First-principles data

substitutional Fe on the Ti site at the 180° domain wall lying in the (110) plane of tetragonal PbTiO₃, with a and b clamped to SrTiO3, charge -1, defect at (0.5, 0.5, 0.5) of the non-polar parent's cell, one defect per 91 Å² of wall
functional: HSE06 on r²SCAN+rVV10 geometries
remark: not checked against measurements; may not be converged with the cell's length
total barrier to moving the same area of domain wall with no defect present: 0.432 eV

proton bound to O at the head-to-tail 90° domain wall on (011) in polar orthorhombic (Pca21) Hf0.5Zr0.5O2, a twin that exchanges b and c, by the operation (a,c,b), cations ordered in planes that alternate along a, charge +1, defect at (0.25, 0.75, 0.75) of the non-polar parent's cell, 3-fold O site, one defect per 75 Å² of wall, wall moving with oxygen staying in its cation tetrahedron
functional: r²SCAN+rVV10
remark: not checked against measurements
total barrier to moving the same area of domain wall with no defect present: 0.067 eV

substitutional Gd_Hf defect at the (110) 180° domain wall of Pca2_1 Hf₀.₅Zr₀.₅O₂, with the tetragonal pattern reversed and the polar layers in register, cations ordered in planes that alternate along c, charge -1, defect at (0, 0, 0) of the non-polar parent's cell, one defect per 74 Å² of wall, wall moving with oxygen crossing the cation plane
functional: LDA on r²SCAN+rVV10 geometries
remark: not checked against measurements; depends on the cell's width
total barrier to moving the same area of domain wall with no defect present: 0.257 eV